Simulation summary

Calculations on an In atom (bonded to 5 O; 2.64 Å from the defect) at interstitial H (charge +1; as a hydroxyl; nearest metals In at 2.6 Å, In at 2.8 Å, In at 2.8 Å, Ga at 3.3 Å and In at 3.6 Å) in amorphous indium-gallium oxide (2:1 In:Ga) with HSE06 on r²SCAN geometries (remark: such values missed their lab check, which had only other elements; a learned potential made the glass) yield a ¹¹⁵In NQCC (C_Q) of 234 MHz.

Calculations on an In atom (bonded to 6 O at 2.09 to 2.35 Å) in amorphous In-Ga-Zn-O (In:Ga:Zn = 5:1:3) (pristine structure from quench run 6) with HSE06 on r²SCAN geometries (remark: such values missed their lab check, which had only other elements; a learned potential made the glass) yield a ¹¹⁵In NQCC (C_Q) of -254 MHz.

With LAK on r²SCAN geometries, we obtain for an In atom (bonded to 6 O; 2.92 Å from the defect) at interstitial H (charge -1; as H on metal; nearest metals Zn at 1.6 Å, Zn at 1.6 Å, In at 2.9 Å, In at 2.9 Å and In at 3.2 Å) in amorphous indium-zinc oxide (1:1 In:Zn) (remark: such values missed their lab check, which had only other elements; a learned potential made the glass; usually not the lowest form at this charge; includes a lasting rearrangement of the glass) a ¹¹⁵In NQCC (C_Q) of 142 MHz.

With HSE06 on r²SCAN geometries, we obtain for an In atom (bonded to 5 O at 2.08 to 2.18 Å) in amorphous In-Zn oxide (In:Zn = 1:2) (defect-free, quenched sample 6) (remark: such values missed their lab check, which had only other elements; a learned potential made the glass) a ¹¹⁵In NQCC (C_Q) of 166 MHz.

With HSE06 on r²SCAN geometries, we obtain for an In atom (bonded to 6 O at 2.01 to 2.59 Å) in amorphous In-Ga-Zn-O (In:Ga:Zn = 2:3:1) (pristine structure from quench run 8) (remark: such values missed their lab check, which had only other elements; a learned potential made the glass) a ¹¹⁵In NQCC (C_Q) of -267 MHz.

With DFT-r2SCAN, we obtain for an In atom (neighbours O at 2.06, 2.12, 2.14, 2.21 and 2.29 Å; nearest metal In at 3.12 Å; 2.2 Å from the defect) at an O vacancy (charge +2; the missing O was bonded to 2 In and 1 Ga; nearest metals In at 2.2 Å, In at 2.3 Å, Ga at 2.8 Å, Ga at 3.3 Å and Ga at 3.5 Å) in amorphous indium-gallium oxide (1:2 In:Ga) (remark: such values missed their lab check, which had only other elements; a learned potential made the glass; includes a lasting rearrangement of the glass) a ¹¹⁵In NQCC (C_Q) of 163 MHz and an asymmetry parameter of the nuclear quadrupole interaction of 0.38.

Calculations on an In atom (bonded to 5 O and 1 H; to 6 O without the defect; 2.02 Å from the defect) at an O vacancy holding one H (charge +1; as H on metal; the missing O was bonded to 1 In, 2 Ga and 1 Zn; nearest metals Ga at 1.9 Å, In at 2.4 Å, Zn at 2.5 Å, Ga at 2.6 Å and Ga at 3.5 Å) in amorphous In-Ga-Zn-O (In:Ga:Zn = 3:2:1) with HSE06 on r²SCAN geometries (remark: such values missed their lab check, which had only other elements; a learned potential made the glass) yield a ¹¹⁵In NQCC (C_Q) of 267 MHz.

Calculations on an In atom (bonded to 6 O; 3.73 Å from the defect) at an O vacancy holding one H (charge -1; as H on metal; the missing O was bonded to 1 In, 1 Ga and 1 Zn; nearest metals Ga at 1.5 Å, Zn at 1.9 Å, In at 2.0 Å, Zn at 3.4 Å and Zn at 3.7 Å) in amorphous In-Ga-Zn-O (In:Ga:Zn = 2:1:2) with HSE06 on r²SCAN geometries (remark: such values missed their lab check, which had only other elements; a learned potential made the glass; it may ionize in a larger cell; metals trap two of the electrons, and in HSE06 such forms are almost never as stable as charge +1) yield a ¹¹⁵In NQCC (C_Q) of 188 MHz.